Computed values

| Compound | Space group | Case | Theory | Remark | Result |
|---|---|---|---|---|---|
| the reaction Al(acac)Cl2* → AlCl2* + acac* on Al-terminated NiAl(100) | - | acac: acetylacetonate | harmonic transition-state theory on rev-vdW-DF2 | this method missed its lab check on barriers; DFT didn't follow the whole path | log10 of the backward rate constant in s⁻¹ (300 °C, per site at unit coverages) 9.4; log10 of the reaction probability per collision from the gas (300 °C) 0.0 |
| amorphous In2O3 | - | O atom (bonded to 4 In; 3.52 Å from the defect) at interstitial H (charge -1; as a hydroxyl; nearest metals In at 2.5 Å, In at 2.6 Å, In at 2.8 Å, In at 2.9 Å and In at 3.0 Å) | DFT (r2SCAN) | not checked against measurements; a learned potential made the glass; it may ionize in a larger cell; metals trap two of the electrons, and in HSE06 such forms are almost never as stable as charge +1; includes a lasting rearrangement of the glass; without the cell's charged background, about 0.2 eV higher per unit of positive charge; with the core hole its sign may differ | initial-state O 1s binding-energy shift (relative to its element's mean in the defect-free film) 0.46 eV; initial-state O 1s binding-energy shift (relative to the same atom without the defect) -0.12 eV |
| Cu substituted for one N atom in the top plane of the N-terminated ε-TaN(10-11) surface | - | Cu does not stay on-site when relaxed | rev-vdW-DF2 | this method missed its lab check on pure metals; metastable, as the impurity lies lower away from the site | substitution energy (Cu taken from solid Cu, N returned to gaseous NH3 minus 3/2 H2) 2.46 eV; segregation energy (from the like site 4.8 Å deep, negative if this site is favored) -4.22 eV |
| AlAs | F-43m, No. 216 | tensile axis ∥ [211], all other σij = 0 | HSE06 on r2SCAN geometries | the same calculation in r2SCAN missed its lab check | ideal tensile strength (estimated at r2SCAN's peak strain) 15.7 GPa |
| O interstitial near the amorphous HfO2/amorphous InGaZnO4 interface | - | interface 2, depth 5.5 Å into a-HfO2, CN(Hf) = 2 and CN(O) = 1 for charge +2, CN(Hf) = 3 for charge -2 | HISS | one site in one model; the defect moves or rebonds away from this site; not converged with the cell's size; the same calculation in HSE06 missed its lab check | transition level above valence band of amorphous InGaZnO4 (0/-2) 2.60 eV |
| bare Ru(0001) | - | band of the C-C stretch of CH bonded to two C and Co (mixed with the bend of CH bonded to two C and Co; the higher in wavenumber of 2 such; 2 modes per cell) at the reacting site after the step CoCp(CO)2 → Co(C5H5)(CO)* + CO*, 1.0 nm² cell | r2SCAN+rVV10 | the product may have lower forms | mean length of the stretching bonds 1.426 Å; Cartesian force constant between the bond's two atoms (along the bond) 27.7 eV/Å²; share of the named motion in the band 79 % |
| h-BN | - | C_N-H_i associate, at the measured lattice, charge -1, spin 1/2, about C3v symmetry, nucleus: B with 2 N at 1.45 Å and 1 C at 1.51 Å, 2.16 Å from the atom with the most spin, mean of 3 alike | hybrid DFT (HSE06) | this charge is never the stable one; in a test radical the isotropic part was over 25% off the all-electron value | principal ¹¹B hyperfine value (smallest in size) 0.44 MHz; principal ¹¹B hyperfine value (middle in size) -0.66 MHz; principal ¹¹B hyperfine value (largest in size) 15.2 MHz; core-polarization part of the isotropic ¹¹B hyperfine coupling -6.85 MHz |
| zinc-blende GaSb | F-43m, No. 216 | I_Sb, Δμi = 0 for all elements, relative to the elemental phases | rev-vdW-DF2 with HSE06 band edges | an unsure finite-size correction; not checked against measurements | formation energy with Fermi level in mid gap 1.27 eV; most stable charge with Fermi level in mid gap 2 e |
| breaking of the silicon-silicon bond in Si(SiH3)(OH)2-SiH3 (a molecular model of silicon) by the F⁻ ion in water | - | 4 extra explicit H2O, [etchant] = 1 M, associative pathway | LC-ωPBE-D3(BJ)/SMD//B3LYP-D4 | this method missed its lab check | Gibbs energy of the reactant complex relative to the separated reactants (25 °C) 11.6 kJ/mol; Gibbs energy of the first transition state relative to the separated reactants (Si-F forms, 25 °C) 46.1 kJ/mol; Gibbs energy of the first intermediate relative to the separated reactants (adduct, 25 °C) 29.9 kJ/mol; Gibbs energy of the second transition state relative to the separated reactants (Si-Si breaks, 25 °C) 58.8 kJ/mol; Gibbs energy of the second intermediate relative to the separated reactants (with the bond broken and a new group on the center, 25 °C) 42.5 kJ/mol; Gibbs energy of the product complex relative to the separated reactants (25 °C) -70.8 kJ/mol |
| Ta substituting for Ti at the (131) twin boundary in C54 TiSi2 | - | substituting for Ti 2.6 Å from the boundary plane, one solute atom per 0.73 nm², with a the shortest axis and c the longest | DFT (r2SCAN) | not checked against measurements | segregation energy from a substitutional site in bulk TiSi2 (negative if bound) 0.15 eV |
| gas-phase reaction IrCp(CO)(NCMe) → IrCp(CO) + MeCN | - | NCMe: acetonitrile | a collision-limit estimate on r2SCAN-D4//PBE0-D3(BJ) | not checked against measurements; a ground state's spin is unsure | log10 of an upper bound on the high-pressure rate constant in s⁻¹ (200 °C) 0.8 |
| α-cristobalite SiO2(101) with a single-silanol density of 4.9 nm⁻² | - | band of the Si-O stretch of OH bonded to Si (mixed with the bend of CH bonded to two C and Hf; the lower in wavenumber of 2 such; 2 modes per cell) at the reacting site after the step O-H* + HfCp(NMe2)3 → O-Hf(C5H5)(NMe2)2* + HNMe2, cell area 1.6 nm² | DFT-PBEsol | the product may have lower forms | mean length of the stretching bonds 1.639 Å |
| a-InGaO (In:Ga = 1:2) | - | O atom (bonded to 1 In and 2 Ga; 2.81 Å from the defect) at interstitial H (charge +1; as a hydroxyl; nearest metals Ga at 2.5 Å, In at 2.9 Å, In at 2.9 Å, Ga at 3.0 Å and Ga at 3.2 Å) | DFT (r2SCAN) | such values missed their lab check; a learned potential made the glass; the structure isn't a minimum in HSE06 | quadrupole coupling C_Q of ¹⁷O 5.42 MHz; field-gradient asymmetry η 0.70 |
| clean α-Al2O3(1-102) slab | - | reacted HCl (split into Cl (on Al) and H (on O)), coverage = 0.82/nm2 | r2SCAN on r2SCAN+rVV10 geometries | other products may be lower | shift of the vacuum level by the adsorbate (relative to the adsorbate-free surface) 0.49 eV |
| Ti diffusion along the Σ11 (113)[1-10] symmetric tilt grain boundary in fcc Cu | - | - | DFT (r2SCAN) | this method missed its lab check | segregation energy from its most stable site in bulk Cu (negative if bound) -0.17 eV |
| bare A face of InP(111) reconstructed with 2×2 periodicity | - | reaction SiH4(g) → SiH3* + H* (dissociative adsorption; SiH3 goes to the P atom and H to the In atom) at two bonded surface atoms (bare In and bare P), 1.80 nm² surface cell | HSE06-D3(BJ)//r2SCAN+rVV10 | not checked against measurements | adsorption energy before reaction (negative if bound) -0.32 eV; reaction energy (from the separated reactants to the product) -0.25 eV; reaction energy (from the separated reactants to the product, at the best site found) -0.57 eV |
| gaseous SiH3 | - | name: silyl radical | binary-encounter-Bethe (BEB) theory on G0W0 levels//ωB97X-D3(BJ) | not checked against measurements | electron energy at the peak of the ionization cross section 56 eV |
| ferroelectric orthorhombic HfO2 | - | F_O-Ti_Hf associate, charge +2, spin 1/2, on the O site with 3 Hf at a mean 2.10 Å, about C1 symmetry, nucleus: O with 3 Hf at 2.01 to 2.20 Å, 4.98 Å from the atom with the most spin | r2SCAN on HSE06 geometries | the electron may be partly the host's own; in a test radical the isotropic part was over 25% off the all-electron value | isotropic ¹⁷O hyperfine coupling a -4.38 MHz; axial ¹⁷O hyperfine coupling b (A∥ = a + 2b) -3.82 MHz |
| cubic AlN (100) slab model (rock salt, Fm-3m, 8 cation layers, no substrate) | - | (2×2) surface cell of 32 Å², 3 H2O adsorbed per side | one-shot HSE06 on r2SCAN+rVV10 orbitals and geometries | this method missed its lab check; it may have no barrier to the lower form; sensitive to the arrangement of H; only metastable; the k-mesh can miss a band edge | ionisation energy (from the bulk band edge, mean of both faces) 5.67 eV |
| BP atop S-W-Se (bottom to top) WSSe, AbA Ba stacking | - | sites labeled bottom to top, uppercase for anions and lowercase for cations, strained to the same lattice parameter | r2SCAN+rVV10 | not checked against measurements | valence band maximum relative to the vacuum above (at K) -5.246 eV; share of the valence band maximum on layer 1 from the bottom 100 %; share of the valence band maximum on layer 2 from the bottom 0.00 %; conduction band minimum relative to the vacuum above (at K) -4.218 eV; share of the conduction band minimum on layer 1 from the bottom 5 %; share of the conduction band minimum on layer 2 from the bottom 95 % |
| As• site back-bonded to two Ga and one As, near the interface of Al2O3 grown on As-terminated GaAs(001) | - | 1.6 Å into the GaAs from interface 2, the lower As-terminated (001) face of GaAs against Al2O3, total charge 0, reaction: As-H + H2O → As-OH + H2 | hybrid DFT (HSE06) | one path at one site in one model; a route with other bond changes is lower; an end point may not be fully relaxed; more than one step, with one saddle converged; a lower spin state wasn't relaxed; not checked against measurements | reverse barrier 2.11 eV |
| MoN | Pnma, No. 62 | Y impurity, rich limits from the elemental reference phases or the onset of spontaneous vacancy formation, neglecting secondary compound phases | PBEsol on r2SCAN geometries | the same calculation in r2SCAN missed its lab check; the perfect host can distort, which makes this less sure; this route is in doubt | equilibrium activation energy of diffusion by Mo vacancies, from its most stable site (Mo-rich) 3.82 eV; equilibrium activation energy of diffusion by Mo vacancies, from its most stable site (N-rich) 2.75 eV |
| dissociation of adsorbed CoH(PF3)4 into adsorbed CoH(PF3)3 and PF3 on the Si-terminated CoSi2(111) surface precovered with 16.1 silicon atoms per nm² | - | surface cell area 1.49 nm² | r2SCAN+rVV10//rev-vdW-DF2 | the same calculation in rev-vdW-DF2 missed its lab check on clean surfaces' barriers; the barrier may be too high, as the path starts above the reactants' lowest state; the saddle is mainly another motion than the bond's breaking | activation barrier from the adsorbed reactant 0.83 eV; energy of the transition state relative to the gas-phase reactant 0.27 eV; energy of the transition state less that on the clean surface, both relative to the gas -1.02 eV |
| reaction MoHCp(CO)3* → MoHCp(CO)2* + CO* on Mo(110) precovered with 11.4 O per nm² | - | surface cell area 1.75 nm² | r2SCAN+rVV10//rev-vdW-DF2 | the same calculation in rev-vdW-DF2 missed its lab check on clean surfaces' barriers; the layer has a lower arrangement that the search missed | energy of the transition state relative to the gas-phase reactant -2.91 eV; energy of the transition state less that on the clean surface, both relative to the gas 3.06 eV |